Calculated properties

## tetragonal perovskite strontium hafnium oxide
HSE06+BSE results
lowest direct exciton binding energy: 0.545 eV
refractive index at 589 nm including excitonic effects: 2.132

## cubic LaRhSi (space group P2_13)
HSE06 results
electronic DOS in a window of about ±0.4 eV centered on the Fermi energy: 0.311 states/eV per atom

## monoclinic In3GaAl4As8 (space group Pm), V_Al^0 defect (site 1 of 4), 32-atom cell
GAM results
remark: doubtful: the moment doesn't fit the electron count, so bands are partly filled on this k-mesh
net μ_spin per cell: 1.11 μ_B
max. atomic spin moment ms: 0.248 μ_B

## Sc2BiTe (space group R-3m), (11-20) surface, 4.2 Å film
PBEsol results
surface energy per unit area: 0.8 J m⁻²

## CsHgTlCl6 (space group P312), (11-20) surface, 3.4 Å film
PBEsol results
E_vac − E_VBM: 7.2 eV

## rock-salt indium(II) telluride
LAK results
remark: doubtful: the k-mesh, or the interpolation on it, may be too coarse
electronic DOS in a window of about ±0.4 eV centered on the Fermi energy: 0.475 states/eV per atom

## Hf4S4Se3Te (space group P3m1), Cl substituting for S (site 1 of 4), 1 in 12
r2SCAN+D3(BJ) results
ΔE_sub: 0.2 eV

## cubic TaCo7 (space group Fm-3m), Co_Ta^0 defect, 32-atom cell, Ta-rich
SevenNet-l3i5 (machine-learned potential) results
defect formation energy: 0.2 eV

## RbC2N2I3 (space group Pmmn)
r²SCAN results
cell parameter a: 6.947 Å
cell parameter along the b axis: 16.17 Å
lattice parameter c: 4.454 Å

## triclinic TaWS3Te (space group P1), W_Ta^0 defect (6-fold site), 24-atom cell, from the pure elements
PET-OMAD-S (machine-learned potential) results
remark: doubtful: it includes the strain energy of another functional's geometry
defect formation energy: 1.0 eV

## orthorhombic dipotassium peroxide (space group Cmce)
HSE06 results
calculated electronic band gap: 4.0 eV

## ScCu5Ga6Si (space group P1), far pair
r2SCAN+D3(BJ)-ATM+SOC results
electronic DOS in a window of about ±0.4 eV centered on the Fermi energy: 0.251 states/eV per atom